Computed values

ωB97M-V//ωB97X-D3(BJ) run on gas-phase protolysis Ru(EtCp)2 + CH3OH → Ru(CH3O)(EtCp) + EtCpH, EtCpH: 1-ethylcyclopentadiene (remark: this method missed its lab check on activation energies; the saddle lies below the separated products) finished: enthalpy of the singlet transition state relative to the separated reactants at 298 K = 196.5 kJ mol⁻¹
PBE0-D3(BJ) run on gas-phase reaction Ti(NEt2)4 → Ti(NHEt)(NEt2)3 + C2H4 (remark: not checked against measurements) finished: one-step activation enthalpy at 298 K = 254.5 kJ mol⁻¹, ΔS‡ (298 K, 1 bar), one step = -8 J/(mol K)
ωB97M(2)//PBE0-D3(BJ) run on the gas-phase reaction BH2I → BI + H2 (remark: the same calculation in ωB97M-V missed its lab check on main-group barriers) finished: ΔH‡(298 K), single step = 369.1 kJ mol⁻¹
ωB97M(2)//PBE0-D3(BJ) run on gas-phase reaction SiH3(NsBu2) + H2O → SiH2(NsBu2)(OH) + H2 (remark: not checked against measurements; the barrier from the reactants' complex may be much higher) finished: enthalpy of activation at 298 K (one step, relative to separated reactants) = 137.2 kJ mol⁻¹
PBE0-D3(BJ) run on gas-phase reaction SiMe2(OMe)2 + HF → SiMeF(OMe)2 + CH4 (remark: not checked against measurements; the barrier from the reactants' complex may be much higher) finished: enthalpy of activation at 298 K (one step, relative to separated reactants) = 122.5 kJ mol⁻¹, ΔS‡ (298 K, 1 bar), one step, relative to separated reactants = -155 J/(mol K)
r2SCAN-D4//ωB97X-D3(BJ) run on gas-phase reaction Si(CH3)2(N(CH3)2)2 + Si(O)(OSiH3)3 → Si(CH2)(CH3)(N(CH3)2)2 + Si(OH)(OSiH3)3, second reactant: a molecular model of a non-bridging oxygen, which is an Si-O radical; surface modeled: silica (remark: not checked against measurements) finished: enthalpic barrier at 298 K from infinitely separated reactants along the doublet reaction path = -59.8 kJ mol⁻¹
PBE0-D3(BJ)//ωB97X-D3(BJ) run on the gas-phase abstraction MoO2Cl2 + H → MoO2Cl + HCl (remark: the same calculation in ωB97M-V missed its lab check on activation energies; a lower saddle may exist) finished: enthalpic barrier at 298 K from infinitely separated reactants along the doublet reaction path = 5.3 kJ mol⁻¹
PBE0-D3(BJ) run on the gas-phase reaction Nb(OEt)5 + H2 → NbH(OEt)4 + EtOH (remark: not checked against measurements; the saddle lies below the separated products) finished: enthalpy of activation at 298 K (one step, relative to separated reactants) = 99.2 kJ mol⁻¹, ΔS‡ (298 K, 1 bar), one step, relative to separated reactants = -128 J/(mol K)
ωB97M-V//PBE0-D3(BJ) run on gas-phase reaction Al(CH3CH(CH3)O)Cl2 → Al(CH3)Cl2 + CH3CHO (remark: this method missed its lab check on main-group barriers; the saddle lies below the separated products) finished: ΔH‡(298 K), single step = 141.8 kJ mol⁻¹
PBE0-D3(BJ) run on the gas-phase reaction Nb(NtBu)(OiPr)3 → Nb(NtBu)H(OiPr)2 + Me2CO (remark: not checked against measurements; the saddle lies below the separated products) finished: one-step activation enthalpy at 298 K = 190.4 kJ mol⁻¹, ΔS‡ (298 K, 1 bar), one step = 19 J/(mol K)
r2SCAN-D4//PBE0-D3(BJ) run on gas-phase reaction Ir(acac)3 → Ir(acac)2(CH3) + CH3C(O)CHCO, acac: acetylacetonate (remark: the same calculation in ωB97M-V missed its lab check on main-group barriers; a bond opens before this saddle, over an unknown barrier) finished: ΔH‡(298 K), single step = 352.6 kJ mol⁻¹
r2SCAN+rVV10//PBE0-D3(BJ) run on gas-phase reaction Ir(EtCp)(cod) → IrH(cod) + cyclo[C(CHCH3)CHCHCHCH], cod: 1,5-cyclooctadiene (remark: the same calculation in ωB97M-V missed its lab check on main-group barriers; the saddle lies below the separated products) finished: ΔH‡(298 K), single step = 296.9 kJ mol⁻¹
ωB97M-V//ωB97X-D3(BJ) run on gas-phase protolysis Pt(acac)2 + HCl → Pt(acac)Cl + Hacac, Hacac: acetylacetone (enol), acac: acetylacetonate (remark: this method missed its lab check on activation energies; the saddle lies below the separated products) finished: enthalpy of the singlet transition state relative to the separated reactants at 298 K = 104.5 kJ mol⁻¹
CCSD(T)//PBE0-D3(BJ) run on the gas-phase reaction Ni(MeCp)2 + H2 → Ni(MeCp)H + MeCpH (remark: not checked against measurements; the saddle lies below the separated products; the program warned about an electronic state; oxidative addition wasn't searched) finished: enthalpy of activation at 298 K (one step, relative to separated reactants) = 177.2 kJ mol⁻¹
PW6B95-D3(BJ)//ωB97X-D3(BJ) run on gas-phase oxidative addition Pt(CH3)2(cod) + HI → PtH(CH3)2(cod)I, cod: 1,5-cyclooctadiene (remark: the same calculation in ωB97M-V missed its lab check on activation energies) finished: enthalpy of the singlet transition state relative to the separated reactants at 298 K = 40.3 kJ mol⁻¹
PBE0-D3(BJ)//ωB97X-D3(BJ) run on gas-phase abstraction Pt(MeCp)(CH3)3 + CH3 → Pt(MeCp)(CH2)(CH3)2 + CH4 (remark: the same calculation in ωB97M-V missed its lab check on activation energies) finished: enthalpic barrier at 298 K from infinitely separated reactants along the doublet reaction path = 29.5 kJ mol⁻¹
ωB97M-V//PBE0-D3(BJ) run on gas-phase reaction SiCl4 + HF → SiFCl3 + HCl (remark: not checked against measurements; the barrier from the reactants' complex may be much higher) finished: enthalpy of activation at 298 K (one step, relative to separated reactants) = 119.3 kJ mol⁻¹, single-step activation free energy from separated reactants at 298 K and 1 bar = 156 kJ mol⁻¹, single-step activation free energy from separated reactants at 500 K and 1 bar = 183 kJ mol⁻¹, single-step activation free energy from separated reactants at 700 K and 1 bar = 209 kJ mol⁻¹
PBE0-D3(BJ) run on gas-phase reaction MoCpMe(CO)3 + NH3 → MoMe(NH2)(CO)3 + CpH (remark: not checked against measurements; the saddle lies below the separated products; the barrier from the reactants' complex may be much higher) finished: enthalpy of activation at 298 K (one step, relative to separated reactants) = 197.7 kJ mol⁻¹, ΔS‡ (298 K, 1 bar), one step, relative to separated reactants = -139 J/(mol K)
ωB97M(2)//PBE0-D3(BJ) run on gas-phase reaction Rh(acac)3 + HF → RhF(acac)2 + Hacac, acac: acetylacetonato (remark: not checked against measurements; the saddle lies below the separated products; the barrier from the reactants' complex may be much higher) finished: enthalpy of activation at 298 K (one step, relative to separated reactants) = 105.1 kJ mol⁻¹
PBE0-D3(BJ) run on gas-phase reaction GaCl2(NEtMe) → GaHCl2 + MeN=CHMe (remark: not checked against measurements) finished: one-step activation enthalpy at 298 K = 158.8 kJ mol⁻¹, ΔS‡ (298 K, 1 bar), one step = -14 J/(mol K)
CCSD(T)//ωB97M-V run on the gas-phase reaction Se(vinyl)2 → SeH(vinyl) + C2H2 (remark: not checked against measurements) finished: one-step activation enthalpy at 298 K = 315.4 kJ mol⁻¹
r2SCAN-D4//PBE0-D3(BJ) run on gas-phase reaction Sr(C5Me5)2 + NH3 → Sr(C5Me5)(NH2) + C5Me5H (remark: not checked against measurements; the saddle lies below the separated products; the barrier from the reactants' complex may be much higher) finished: enthalpy of activation at 298 K (one step, relative to separated reactants) = 44.5 kJ mol⁻¹
PBE0-D3(BJ)//ωB97X-D3(BJ) run on gas-phase silylation reaction SiH₂Cl₂ + Si₂Cl₆ → SiH₂ClSiCl₃ + SiCl₄ (remark: not checked against measurements) finished: enthalpy of the singlet transition state relative to the separated reactants at 298 K = 245.2 kJ mol⁻¹
PBE0-D3(BJ) run on the gas-phase reaction Rh(EtCp)(CO)2 + NH3 → Rh(NH2)(CO)2 + EtCpH (remark: not checked against measurements; the saddle lies below the separated products; the barrier from the reactants' complex may be much higher) finished: enthalpy of activation at 298 K (one step, relative to separated reactants) = 116.0 kJ mol⁻¹, ΔS‡ (298 K, 1 bar), one step, relative to separated reactants = -153 J/(mol K)
CCSD(T)//ωB97M-V run on gas-phase reaction La(NEtMe)3 + H2O → La(NEtMe)2(OH) + HNEtMe (remark: not checked against measurements; the saddle lies below the separated products; the reactants first form a complex; the barrier from the reactants' complex may be much higher) finished: enthalpy of activation at 298 K (one step, relative to separated reactants) = -79.4 kJ mol⁻¹
r2SCAN-D4//ωB97X-D3(BJ) run on homogeneous gas reaction WO₂Cl₂ + H₂ → W(OH)₂Cl₂ (addition route) (remark: not checked against measurements; strong spin-orbit coupling is left out) finished: enthalpy of the singlet transition state relative to the separated reactants at 298 K = 231.1 kJ mol⁻¹
ωB97M-V//PBE0-D3(BJ) run on the gas-phase reaction SiH3(NEt2) + H2O → SiH2(NEt2)(OH) + H2 (remark: not checked against measurements; the barrier from the reactants' complex may be much higher) finished: enthalpy of activation at 298 K (one step, relative to separated reactants) = 122.8 kJ mol⁻¹, single-step activation free energy from separated reactants at 298 K and 1 bar = 172 kJ mol⁻¹, single-step activation free energy from separated reactants at 500 K and 1 bar = 206 kJ mol⁻¹, single-step activation free energy from separated reactants at 700 K and 1 bar = 239 kJ mol⁻¹
PW6B95-D3(BJ)//ωB97X-D3(BJ) run on gas-phase silylation Ru(CH3)Cp(CO)2 + SiH4 → Ru(SiH3)(CH3)(CO)2 + CpH (remark: not checked against measurements; the saddle lies below the separated products; part of the path wasn't followed, so the barrier may be higher) finished: enthalpy of the singlet transition state relative to the separated reactants at 298 K = 160.8 kJ mol⁻¹
ωB97M-V//ωB97X-D3(BJ) run on the gas-phase ligand exchange B(CH3)3 + Si2H6 → BH(CH3)2 + CH3SiH2SiH3 (remark: not checked against measurements) finished: enthalpy of the singlet transition state relative to the separated reactants at 298 K = 109.5 kJ mol⁻¹
r2SCAN-D4//ωB97X-D3(BJ) run on the gas-phase silylation TiBr4 + Si2H6 → Ti(SiH3)Br3 + SiH3Br (remark: not checked against measurements) finished: enthalpy of the singlet transition state relative to the separated reactants at 298 K = 166.1 kJ mol⁻¹
PW6B95-D3(BJ)//ωB97X-D3(BJ) run on the gas-phase protolysis Ni(CH2CHCH2)Cp + CH3OH → Ni(CH2CHCH2)(CH3O) + CpH (remark: the same calculation in ωB97M-V missed its lab check on activation energies; the saddle lies below the separated products) finished: enthalpy of the singlet transition state relative to the separated reactants at 298 K = 89.1 kJ mol⁻¹
ωB97M-V//ωB97X-D3(BJ) (ωB97X-V for some structures) run on vapor-phase conversion of MoCl₄ and SiH₂Cl₂ into MoHCl₃ and SiHCl₃ by exchange of ligands (remark: not checked against measurements) finished: activation enthalpy ΔH‡ at 298 K for the triplet pathway from isolated reactants = 85.0 kJ mol⁻¹